Simulation summary

Formula; Symmetry; System; Theory; Result
K3Zr8O8N4; P-3m1; -; r²SCAN; "modulus of rigidity (G) 70 GPa; modulus of elasticity in tension 176 GPa"
TaPt6Cu2; P-31m, no. 162; -; r²SCAN; "volumetric mass density 18.36 g/cm3; ΔE vs. competing phases 150 meV/atom; cohesive energy of the solid 5.85 eV atom⁻¹; DOS(E_F) 0.56 per eV per atom"
CuFe5O9; P-1; -; r2SCAN+U; "maximum on-site magnetic moment 3.89 μB; net magnetization 0.23 T; lowest energy among non-FM spin configurations, referenced to FM -252 meV per magnetic atom"
GaV3O9; P63/m, no. 176; -; r²SCAN; magnetic moment 0.0 μ_B/atom
LuCuThS4; P4122, no. 91; -; HSE06; theoretical E_g 1.7 eV
CoMn3MoN5; P63mc, no. 186; -; r²SCAN; formation enthalpy -0.4 eV atom⁻¹
YMgTa2N5; Cmcm; -; HSE06; magnetic moment 0.0 μ_B/atom
MgNi2As2; I4/mmm, no. 139; (104) slab, non-spin-polarized; r²SCAN; work function φ 4.5 eV